Crystal & Symmetry & Case & Method & Remark & Result \\
\hline
tetragonal Fe$_{2}$IrAl$_{3}$ & #123 & (101) facet, 11.0 Å film & PBEsol & - & electron work function 4.14 eV \\
tetragonal CoCu$_{8}$ & #139 & - & EAM (force field) & - & bulk modulus K 134 GPa \\
tetragonal Sr$_{2}$Pt$_{3}$AgAl$_{4}$ & #115 & neutral $\mathrm{V_{Sr}}$, 30-atom cell, from the pure elements & rev-vdW-DF2 & doubtful: it includes the strain energy of another functional's geometry & defect formation energy 3.10 eV \\
α-V2O5 & Pmmn & Se substituting for O (1-fold site), 1 in 20 & PBEsol & - & energy of substitution 3.14 eV \\